formula; space group; functional; result
Sc3Sb2S; P-3m1, no. 164; r2SCAN meta-GGA; states at the Fermi level 0.32 per eV per atom
Cu2Ga2Al; Pmmn, no. 59; r2SCAN meta-GGA; "interband ε2 (0.5 eV) 49; interband ε2 (0.75 eV) 48; interband ε2 (1 eV) 48; interband ε2 (1.25 eV) 36; interband ε2 (1.5 eV) 33; interband ε2 (2 eV) 34"
CsFePO4·6H2O; P1; HSE06 hybrid DFT; calculated band gap 3.84 eV
Sc2NiGa3; Cm, no. 8; r2SCAN meta-GGA; "plasma frequency 3.34 eV; rms Fermi velocity 3.90 ×10⁵ m/s; resistivity times mean free path 18.5 ×10⁻¹⁶ Ω m²; lowest plasma frequency 3.02 eV; highest plasma frequency 3.57 eV; resistivity times mean free path along best axis 16.0 ×10⁻¹⁶ Ω m²"
La3Pt8Au; R3m, no. 160; r2SCAN meta-GGA; "elastic constant (C11) 241 GPa; elastic constant (C12) 118 GPa; elastic constant (C13) 103 GPa; elastic constant (C33) 244 GPa; elastic constant (C44) 48.2 GPa; elastic constant (C14) -8.7 GPa"
LiMgIrCl6; P-31c, no. 163; r2SCAN meta-GGA; "electrons per atom (filled shells, Ir 5d) 7.4; band centre from the valence band top (filled shells, Ir 5d) -2.20 eV; electrons per atom (filled shells, Cl 3p) 5.5; band centre from the valence band top (filled shells, Cl 3p) -3.25 eV"
Ca2Ni4AlSi3; P-4m2; r2SCAN meta-GGA; formation energy -0.60 eV/atom
Ti2SnC MAX phase; -; r2SCAN meta-GGA; "elastic constant (C11) 280 GPa; elastic constant (C12) 86.8 GPa; elastic constant (C13) 75.5 GPa; elastic constant (C33) 280 GPa; elastic constant (C44) 102 GPa"
Sc2Ni2Si3; Cmcm; r2SCAN meta-GGA; mean interband ε2 from 800 to 2500 nm 26
MnFe3Al4; P4/mmm; r2SCAN meta-GGA; "mean Bader charge (Mn) -0.53 e; mean Bader charge (Fe) -0.90 e; mean Bader charge (Al) 0.80 e"
C4H4CuIN2S; P-1; r2SCAN+rVV10; formation energy -0.05 eV/atom
Cu6MnWSe8; P-4m2, no. 115; r2SCAN meta-GGA; "resistivity times mean free path along worst axis 260 ×10⁻¹⁶ Ω m²; spin polarisation of current 100 %"